At the r2SCAN+rVV10 level, a freestanding (001)-oriented film of SnO2 in the α-PbO2 structure (Pbcn, 6 cation layers thick) (indexed with a = 4.7 Å, b = 5.7 Å, c = 5.2 Å, (2×1) slab, each surface with 3 adsorbed HF per 54 Å²) (remark: not checked against measurements; sensitive to the arrangement of H; the k-mesh can miss a band edge) shows an E_vac − E_CBM(bulk) averaged over both faces of 6.85 eV.
At the HSE06 on r2SCAN+rVV10 geometries level, a vacuum-separated HfO2 (001) slab containing 6 cation planes and constructed from the tetragonal structure (space group P42/nmc) (indices for (a, b, c) = (3.6, 3.6, 5.2) Å, 1 NH3(ads) per 25 Å² on each side) (remark: not checked against measurements; the lowest empty level may be a vacuum state; the film left that phase as it relaxed, and what it became depends on the search; sensitive to the arrangement of H; the k-mesh can miss a band edge) shows an electron affinity χ (two-surface average) of 0.63 eV.
According to one-shot HSE06 on r2SCAN+rVV10 orbitals and geometries, a free-standing (11-20) film of 8 cation layers cut from hexagonal (P-3m1) La2O3 (indexed on a 3.9 × 3.9 × 6.1 Å cell, with 2 HF taken up on each face per 41 Å² cell) (remark: not checked against measurements; sensitive to the arrangement of H; the k-mesh can miss a band edge) has an E_vac − E_CBM(bulk) averaged over both faces of 0.48 eV.
According to one-shot HSE06 on r2SCAN+rVV10 orbitals and geometries, a (0001)-cut slab of B4 (wurtzite, P63mc) ZnO with 7 cationic layers and vacuum on both sides ((2×2) cell, OH⁻(ads) on the (+) face, H⁺(ads) on the (−) face, 2 of each per 36 Å²) (remark: not checked against measurements; sensitive to the arrangement of H; the k-mesh can miss a band edge) has an electron affinity χ of the positively poled surface, referenced to the bulk conduction band minimum of 2.85 eV and an EA (bulk band edge, negative polar face) of 3.27 eV.
According to one-shot HSE06 on r2SCAN+rVV10 orbitals and geometries, a free-standing (010) film of 6 cation layers cut from polar orthorhombic (Pca21) Hf0.5Zr0.5O2 (polar axis c, Hf and Zr in alternate planes, 1×2 cell, bare) (remark: not checked against measurements; it may have no barrier to the lower form; only metastable; the k-mesh can miss a band edge) has a bulk-based electron affinity of the surface with the higher vacuum level of 3.45 eV and an E_ea relative to the bulk conduction-band edge (face with the lower vacuum energy) of 2.65 eV.
At the one-shot HSE06 on r2SCAN+rVV10 orbitals and geometries level, a free-standing (010) film of 9 cation layers cut from β (C2/m) Ga2O3 (indexed on a 12.2 × 3.0 × 5.8 Å cell, bare) (remark: not checked against measurements; the k-mesh can miss a band edge) shows an electron affinity χ (two-surface average) of 5.04 eV.
At the HSE06 on r2SCAN+rVV10 geometries level, a (001)-cut slab of θ-Al2O3 (C2/m) with 6 cationic layers and vacuum on both sides (-2% biaxially strained bare slab, indexed to a 11.8 × 2.9 × 5.6 Å cell) (remark: not checked against measurements; the k-mesh can miss a band edge) shows an E_vac − E_CBM(bulk) averaged over both faces of 4.35 eV.
According to one-shot HSE06 on r2SCAN+rVV10 orbitals and geometries, a substrate-free TiO2 film (tetragonal rutile, P42/mnm) with (110) orientation and 6 layers of cations (2×1 cell with bare faces: 1 Ge substituted for Ti, 38 Å² cell, dopants in the central layers) (remark: not checked against measurements; one-shot gaps come out too wide in this compound; the k-mesh can miss a band edge) has an electron affinity χ (two-surface average) of 4.51 eV and a theoretical bandgap (counting any surface states) of 3.80 eV.
According to r2SCAN+rVV10, a freestanding (-111)-oriented monoclinic ZrO2 (P21/c) thin film with a thickness of 5 cation layers (NH-for-O exchange at a coverage of 4 per 44 Å² on each surface) (remark: not checked against measurements; sensitive to the arrangement of H; the k-mesh can miss a band edge) has an E_vac − E_CBM(bulk) averaged over both faces of 0.89 eV.
At the one-shot HSE06 on r2SCAN+rVV10 orbitals and geometries level, a substrate-free TiO2 film (tetragonal rutile, P42/mnm) with (110) orientation and 6 layers of cations (2×1 cell, bare, 2 In_Ti + 1 V_O per 38 Å² cell, dopants in the second cation layer) (remark: not checked against measurements; one-shot gaps come out too wide in this compound; the k-mesh can miss a band edge) shows a surface electron affinity on the side of the slab closer to the dopants of 4.01 eV, an electron affinity χ on the far side of the film of 4.36 eV and a theoretical bandgap (counting any surface states) of 3.92 eV.
According to one-shot HSE06 on r2SCAN+rVV10 orbitals and geometries, a free-standing (110) film of 6 cation layers cut from rutile (P42/mnm) TiO2 (2×1 cell, bare, doped with 2 Gd for Ti and 1 O vacancy per 38 Å² cell, dopants in the second cation layer) (remark: not checked against measurements; one-shot gaps come out too wide in this compound; the k-mesh can miss a band edge; 4f levels left out) has a surface electron affinity on the side of the slab closer to the dopants of 4.63 eV, an electron affinity χ on the far side of the film of 4.36 eV and a theoretical bandgap (counting any surface states) of 4.02 eV.
According to one-shot HSE06 on r2SCAN+rVV10 orbitals and geometries, a substrate-free TiO2 film (tetragonal rutile, P42/mnm) with (110) orientation and 6 layers of cations (2×1 cell, bare, 1 Ca_Ti + 1 V_O per 38 Å² cell, dopants in the second cation layer) (remark: not checked against measurements; includes a move of the O vacancy to the surface; one-shot gaps come out too wide in this compound; the k-mesh can miss a band edge) has a surface electron affinity on the side of the slab closer to the dopants of 4.04 eV, an electron affinity χ on the far side of the film of 4.35 eV and a theoretical bandgap (counting any surface states) of 3.98 eV.